{"compound": "Pm-3m RbCaF3(100) on P63mc CdSe(10-10)", "method": "r²SCAN+rVV10 with HSE06 band edges", "valence band step from CdSe to RbCaF₃ [eV]": -3.73, "conduction band step from CdSe to RbCaF₃ [eV]": 3.53}
{"compound": "P63mc AlN(10-10) on P41212 TeO2(101)", "method": "r²SCAN+rVV10 with HSE06 band edges", "valence band step from TeO₂ to AlN [eV]": 0.395, "conduction band step from TeO₂ to AlN [eV]": 1.91}
{"compound": "Fm-3m NaBr(100) on P63/mmc BaAgSb(0001), fit 2", "method": "r²SCAN+rVV10 with HSE06 band edges", "valence band step from BaAgSb to NaBr [eV]": -4.89, "conduction band step from BaAgSb to NaBr [eV]": 0.0882}
{"compound": "Pnma CaTiO3(010) on I41/a SrZnF4(001)", "method": "r²SCAN+rVV10 with HSE06 band edges", "valence band step from SrZnF₄ to CaTiO₃ [eV]": 1.12, "conduction band step from SrZnF₄ to CaTiO₃ [eV]": -2.61}
{"compound": "cubic sodium bromide (100)/orthorhombic LaAsTe(101) heterointerface", "method": "r²SCAN+rVV10 with HSE06 band edges", "valence band step from LaAsTe to NaBr [eV]": -2.74, "conduction band step from LaAsTe to NaBr [eV]": 2.14}
{"compound": "hexagonal gallium nitride (101̄0)/trigonal silica(101̄0) heterointerface", "experimental value": "the interface of GaN with SiO2: valence band offset 3.2 eV (GaN's edge is the higher, jet vapour deposited SiO2, F-N plot); the interface of GaN with SiO2 (amorphous): conduction band offset 3.6 eV (in size, film)", "method": "r²SCAN+rVV10 with HSE06 band edges", "valence band step from SiO₂ to GaN [eV]": 1.84, "conduction band step from SiO₂ to GaN [eV]": -2.82}
{"compound": "cubic copper(I) bromide (110)/cubic SiGe(110) heterointerface", "method": "r²SCAN+rVV10 with HSE06 band edges", "valence band step from SiGe to CuBr [eV]": -0.801, "conduction band step from SiGe to CuBr [eV]": 0.378}
{"compound": "orthorhombic strontium hafnate (001)/orthorhombic ruthenium diantimonide (110) heterointerface, coincidence cell 2", "method": "r²SCAN+rVV10 with HSE06 band edges", "valence band step from RuSb₂ to SrHfO₃ [eV]": -3.42, "conduction band step from RuSb₂ to SrHfO₃ [eV]": 1.80}
{"compound": "tetragonal bismuth oxyiodide (001)/monoclinic alumina(100) heterointerface", "method": "r²SCAN+rVV10 with HSE06 band edges", "valence band step from Al₂O₃ to BiOI [eV]": 0.966, "conduction band step from Al₂O₃ to BiOI [eV]": -3.66}
{"compound": "orthorhombic germanium selenide (001)/cubic ceria(110) heterointerface", "method": "r²SCAN+rVV10 with HSE06 band edges", "valence band step from CeO₂ to GeSe [eV]": 1.43, "conduction band step from CeO₂ to GeSe [eV]": -0.711}
{"compound": "orthorhombic silicon diselenide (110)/tetragonal Bi₂OS₂(001) heterointerface", "method": "r²SCAN+rVV10 with HSE06 band edges", "valence band step from Bi₂OS₂ to SiSe₂ [eV]": -0.741, "conduction band step from Bi₂OS₂ to SiSe₂ [eV]": 0.976}
{"compound": "Aea2 Si2CN4(100) on P41212 SiO2(100)", "method": "r²SCAN+rVV10 with HSE06 band edges", "valence band step from SiO₂ to Si₂CN₄ [eV]": 2.17, "conduction band step from SiO₂ to Si₂CN₄ [eV]": 0.387}
{"compound": "cubic lithium fluoride (100)/tetragonal lanthanum copper oxyselenide (100) heterointerface, coincidence cell 2", "method": "r²SCAN+rVV10 with HSE06 band edges", "valence band step from LaCuOSe to LiF [eV]": -5.21, "conduction band step from LaCuOSe to LiF [eV]": 4.01}
{"compound": "rhombohedral Bi₂Te₂Se(0001)/rhombohedral bismuth selenide (0001) heterointerface", "method": "r²SCAN+rVV10 with HSE06 band edges", "valence band step from Bi₂Se₃ to Bi₂Te₂Se [eV]": 0.435, "conduction band step from Bi₂Se₃ to Bi₂Te₂Se [eV]": 0.510}
{"compound": "orthorhombic ScAlN₂(010) [wurtzite (10-10)]/cubic cadmium sulfide (110) heterointerface", "method": "r²SCAN+rVV10 with HSE06 band edges", "valence band step from CdS to ScAlN₂ [eV]": 0.260, "conduction band step from CdS to ScAlN₂ [eV]": 2.36}
{"compound": "orthorhombic potassium niobate (010)/tetragonal barium titanate (110) heterointerface, coincidence cell 2", "method": "r²SCAN+rVV10 with HSE06 band edges", "valence band step from BaTiO₃ to KNbO₃ [eV]": -0.197, "conduction band step from BaTiO₃ to KNbO₃ [eV]": -0.191}